Cu2ZnAl (P-3m1) / r2SCAN / phonon-limited resistivity at 300 K along the best direction in r2SCAN: 4.77 μΩ cm / ratio of the highest to the lowest resistivity by direction in r2SCAN: 1.39 / phonon-limited resistivity at 77 K by Ziman's formula in r2SCAN: 0.82 μΩ cm / rise of the phonon-limited resistivity with temperature at 300 K in r2SCAN: 0.368 % per K / Drude lifetime of the electrons at 300 K in r2SCAN: 18.2 fs / plasma energy in r2SCAN: 7.14 eV
In4Bi3Sb (P4mm) / r2SCAN+rVV10 / volume: 30.1 Å³ per atom